According to r2SCAN on HSE06 geometries, Tc on Mg's site in MgO (space group Fm-3m) (charge +3, spin 1, about D4h symmetry, nucleus: O with 1 Tc at 2.01 Å and 5 Mg at 2.16 to 2.28 Å, 2.01 Å from the atom with the most spin, mean of 2 alike) has a quadrupole coupling eQVzz/h of ¹⁷O of -3.26 MHz and a net spin on the atom (in its Voronoi cell) of 0.113 electrons.
At the r2SCAN on HSE06 geometries level, a vacancy–silicon defect pair (Vac_{Ge}–Si_{Ge}) in rutile germanium(IV) oxide (space group P4_2/mnm) (charge -3, spin 1/2, about C1 symmetry, nucleus: O with 1 Si at 1.80 Å and 1 Ge at 1.93 Å, with the most spin) (remark: the sign means little, as η is near 1) shows a quadrupole coupling eQVzz/h of ¹⁷O of -11.5 MHz.
According to DD-PBE0 on HSE06 geometries, an yttrium–nitrogen defect pair (Y_{Zr}–N_{O}) in hafnium zirconate (space group Pc) (polar orthorhombic phase, Hf and Zr in alternate (001) planes, charge +3, spin 1/2, on the O site with 1 Hf and 2 Zr at a mean 2.11 Å, about C1 symmetry, nucleus: O with 2 Hf at 2.06 to 2.36 Å and 2 Zr at 2.16 to 2.22 Å, 3.5 Å from the atom with the most spin) (remark: the sign means little, as η is near 1) has a quadrupole coupling eQVzz/h of ¹⁷O of 0.99 MHz.
According to r2SCAN on HSE06 geometries, an osmium dopant on a hafnium site in monoclinic hafnium(IV) oxide (space group P2_1/c) (charge +1, spin 3/2, about C1 symmetry, nucleus: O with 1 Os at 2.05 Å and 3 Hf at 2.18 to 2.33 Å, 2.05 Å from the atom with the most spin) has a quadrupole coupling eQVzz/h of ¹⁷O of -3.33 MHz and a net spin on the atom (in its Voronoi cell) of 0.098 electrons.
According to r2SCAN on HSE06 geometries, F on O's site next to Ge on Al's site in α-Al2O3 (space group R-3c) (charge +1, spin 1/2, about C1 symmetry, nucleus: O with 1 Ge at 1.88 Å and 3 Al at 1.89 to 2.05 Å, 1.88 Å from the atom with the most spin) (remark: this charge is never the stable one; the sign means little, as η is near 1) has a quadrupole coupling eQVzz/h of ¹⁷O of 2.93 MHz.
According to r2SCAN on HSE06 geometries, a hydrogen–fluorine defect pair (H_{i}–F_{O}) in tetragonal zirconium(IV) silicate (space group I4_1/amd) (charge -1, spin 1/2, about C1 symmetry, nucleus: O with 1 Si at 1.61 Å and 2 Zr at 2.19 Å, 2.19 Å from the atom with the most spin, the lower in isotropic coupling's size of 2 such) (remark: the sign means little, as η is near 1) has a quadrupole coupling eQVzz/h of ¹⁷O of -2.61 MHz.
At the r2SCAN on HSE06 geometries level, a ruthenium dopant on a zirconium site in baddeleyite (zirconium(IV) oxide) (charge 0, spin 1, about C1 symmetry, nucleus: O with 1 Ru at 1.89 Å and 2 Zr at 2.11 to 2.21 Å, 1.89 Å from the atom with the most spin) shows a quadrupole coupling eQVzz/h of ¹⁷O of -3.71 MHz and a net spin on the atom (in its Voronoi cell) of 0.179 electrons.
According to r2SCAN on HSE06 geometries, Co on La's site in hexagonal La2O3 (space group P-3m1) (charge -1, spin 3/2, about C3v symmetry, nucleus: O with 1 Co at 2.00 Å and 3 La at 2.43 to 2.49 Å, 2.0 Å from the atom with the most spin, mean of 3 alike) has a quadrupole coupling eQVzz/h of ¹⁷O of -2.29 MHz and a net spin on the atom (in its Voronoi cell) of 0.084 electrons.
According to r2SCAN on HSE06 geometries, a scandium–sodium defect pair (Sc_{Ti}–Na_{Sr}) in antiferrodistortive strontium titanium trioxide (charge -1, spin 1/2, about C1 symmetry, nucleus: O with 1 Ti at 1.88 Å, 1 Sc at 2.06 Å, 1 Na at 2.70 Å and 2 Sr at 2.70 to 2.87 Å, 2.53 Å from the atom with the most spin) (remark: this charge is never the stable one; some of the distortion may be the host's own) has a quadrupole coupling eQVzz/h of ¹⁷O of -2.86 MHz and a net spin on the atom (in its Voronoi cell) of 0.156 electrons.
At the r2SCAN on HSE06 geometries level, a magnesium–indium defect pair (Mg_{Ga}–In_{Ga}) in beta-gallium sesquioxide (charge +1, spin 1, on the Ga site with 6 O at a mean 2.00 Å and the Ga site with 6 O at a mean 2.00 Å, about C1 symmetry, nucleus: O with 2 Ga at 1.92 to 2.12 Å and 1 Mg at 2.15 Å, with the most spin) shows a quadrupole coupling eQVzz/h of ¹⁷O of -11.7 MHz and a net spin on the atom (in its Voronoi cell) of 0.763 electrons.
At the HSE06 level, a cobalt dopant on a hafnium site in hafnon (hafnium(IV) silicate) (charge -2, spin 3/2, about Cs symmetry, nucleus: O with 1 Si at 1.61 Å, 1 Hf at 2.16 Å and 1 Co at 2.19 Å, 2.19 Å from the atom with the most spin) (remark: the sign means little, as η is near 1) shows a quadrupole coupling eQVzz/h of ¹⁷O of 2.78 MHz and a field-gradient asymmetry η of 1.
At the r2SCAN on HSE06 geometries level, an iridium dopant on a titanium site in rutile titanium(IV) oxide (space group P4_2/mnm) (charge +3, spin 1, about D2h symmetry, nucleus: O with 1 Ir at 1.88 Å and 2 Ti at 2.09 Å, 1.88 Å from the atom with the most spin, mean of 4 alike) (remark: the ground state is unsure) shows a quadrupole coupling eQVzz/h of ¹⁷O of -3.27 MHz and a net spin on the atom (in its Voronoi cell) of 0.230 electrons.